Computed values

Q: What does r²SCAN+rVV10 give for cubic GdLiCs2I6 (space group Fm-3m)?
A: The electric field gradient Vzz at Cs is 0.00 ×10²¹ V/m², the electric field gradient Vzz at Li is 0.00 ×10²¹ V/m², the electric field gradient Vzz at Gd is 0.00 ×10²¹ V/m², the electric field gradient Vzz at I is 14.4 ×10²¹ V/m², the asymmetry parameter of the electric field gradient at I is 0.00 and the I quadrupolar coupling magnitude is 240 MHz.

Q: What does DFT (r2SCAN) give for rhombohedral Tl3Sr4Li (space group R-3m)?
A: The electric field gradient Vzz at Li is -0.01 ×10²¹ V/m².

Task: estimate the DFT (r2SCAN) result for hexagonal CaSeO4 (space group P6422).
Answer: electric field gradient Vzz at Ca -3.17 ×10²¹ V/m², asymmetry parameter of the electric field gradient at Ca 0.54, Ca quadrupolar coupling magnitude 3.13 MHz, highest Ca NQR frequency 0.650 MHz, electric field gradient Vzz at Se -0.34 ×10²¹ V/m² and asymmetry parameter of the electric field gradient at Se 0.22

Task: estimate the DFT (r2SCAN) result for tetragonal Co2Fe5 (space group I4/mmm).
Answer: electric field gradient Vzz at Co -0.27 ×10²¹ V/m², asymmetry parameter of the electric field gradient at Co 0.00, Co quadrupolar coupling magnitude 2.74 MHz and highest Co NQR frequency 0.586 MHz

Q: What does DFT (r2SCAN) give for monoclinic Al5Ni2 (space group C2/c)?
A: The electric field gradient Vzz at Ni is 2.04 ×10²¹ V/m², the asymmetry parameter of the electric field gradient at Ni is 0.56, the Ni quadrupolar coupling magnitude is 8.01 MHz and the highest Ni NQR frequency is 4.21 MHz.

Task: estimate the DFT (r2SCAN) result for tetragonal Cr2As (space group P4/nmm).
Answer: electric field gradient Vzz at As 4.70 ×10²¹ V/m², asymmetry parameter of the electric field gradient at As 0.73, As quadrupolar coupling magnitude 35.4 MHz and highest As NQR frequency 19.2 MHz

Task: estimate the r²SCAN+U+rVV10 result for rhombohedral MnMgK2Cl6 (space group R-3m).
Answer: electric field gradient Vzz at Mg -0.073 ×10²¹ V/m², asymmetry parameter of the electric field gradient at Mg 0.03, Mg quadrupolar coupling magnitude 0.350 MHz and highest Mg NQR frequency 0.105 MHz

Task: estimate the DFT (r2SCAN) result for tetragonal SnRh5La2B2 (space group P4/mbm).
Answer: electric field gradient Vzz at La 27.5 ×10²¹ V/m², asymmetry parameter of the electric field gradient at La 0.24, La quadrupolar coupling magnitude 137 MHz, highest La NQR frequency 29.1 MHz, electric field gradient Vzz at Sn 16.4 ×10²¹ V/m² and asymmetry parameter of the electric field gradient at Sn 0.00

Task: estimate the r²SCAN+rVV10 result for monoclinic USmBa2S6 (space group P21/c).
Answer: electric field gradient Vzz at Ba -4.58 ×10²¹ V/m², asymmetry parameter of the electric field gradient at Ba 0.18, Ba quadrupolar coupling magnitude 26.2 MHz and highest Ba NQR frequency 13.1 MHz

Task: estimate the DFT (r2SCAN) result for orthorhombic SiO2 (space group Pnnm).
Answer: electric field gradient Vzz at Si -0.49 ×10²¹ V/m² and asymmetry parameter of the electric field gradient at Si 0.95

Q: What does DFT (r2SCAN) give for tetragonal PtCoSr2N (space group P4/mmm)?
A: The electric field gradient Vzz at Sr is -10.3 ×10²¹ V/m², the asymmetry parameter of the electric field gradient at Sr is 0.78, the Sr quadrupolar coupling magnitude is 75.8 MHz, the highest Sr NQR frequency is 12.0 MHz, the electric field gradient Vzz at Co is -0.11 ×10²¹ V/m² and the asymmetry parameter of the electric field gradient at Co is 0.19.

Task: estimate the r²SCAN+U+rVV10 result for ilesite (MnSO4·4H2O).
Answer: electric field gradient Vzz at Mn -0.80 ×10²¹ V/m², asymmetry parameter of the electric field gradient at Mn 0.75, Mn quadrupolar coupling magnitude 6.36 MHz, highest Mn NQR frequency 1.75 MHz, electric field gradient Vzz at S -0.82 ×10²¹ V/m² and asymmetry parameter of the electric field gradient at S 0.90